crystal & symmetry & case & theory & remark & isotropic ²⁷Al hyperfine coupling a [MHz] & axial ²⁷Al hyperfine coupling b (A∥ = a + 2b) [MHz] \\
\hline
α-Al2O3 & R-3c & interstitial W, charge +1, spin 1/2, about Ci symmetry, nucleus: Al with 6 O at 1.79 to 2.22 Å and 1 W at 2.28 Å, 2.28 Å from the atom with the most spin, mean of 2 alike & r2SCAN on HSE06 geometries & the isotropic part lacks core polarization & -23.6 & 0.67 \\
w-AlN & - & point defect B$_{Al}$, charge +1, spin 1/2, about Cs symmetry, nucleus: Al with 4 N at 1.88 to 1.90 Å, 4.62 Å from the atom with the most spin, mean of 2 alike & HSE06 & the isotropic part lacks core polarization & 3.49 & 1.10 \\